Computed values

With DFT (r2SCAN), we obtain for an In atom (with a share of the trapped electrons; neighbours O at 2.11, 2.14 and 2.37 Å; nearest metal In at 3.08 Å; 1.81 Å from the defect) at an O vacancy (charge 0; the missing O was bonded to 2 In and 1 Ga; nearest metals In at 1.7 Å, In at 1.8 Å, Ga at 2.4 Å, Ga at 3.5 Å and In at 3.7 Å) in a-InGaZnO4 model prepared by cooling at 270 K/ps (remark: such values missed their lab check, which had only other elements; a learned potential made the glass; includes a lasting rearrangement of the glass) a C_Q(¹¹⁵In) of 384 MHz and an electric field gradient asymmetry parameter of 0.54.